First-principles data

r²SCAN+D3(BJ) gives C8H8N2O2 (C2/c) (at 1.5 GPa) a longest distance from C to its first shell of neighbours of 1.449 Å and a change in volume of -7.894 %.